Nb5Se4 [I4/m] | rev-vdW-DF2 | electronic DOS in a window of about ±0.2 eV centered on the Fermi energy: 0.569 states/eV per atom
Mg3Ga2O6 [R3m] | SevenNet-l3i5 (machine-learned potential) | single-crystal elastic constant C44: 49.94 GPa | polycrystalline Poisson's ratio ν (Hill average): 0.350 | longitudinal sound speed in the polycrystalline material: 7.046 km s⁻¹ | isotropic aggregate V$_S$: 3.381 km s⁻¹ | Debye temperature derived from elastic moduli: 501.9 K
TaTiMn [Imma], at the lattice parameters of TaVMn | r²SCAN | electronic DOS in a window of about ±0.2 eV centered on the Fermi energy: 0.642 states/eV per atom
Al$_5$C$_3$N [P6$_3$mc] | PBEsol | bulk modulus B$_0$: 170 GPa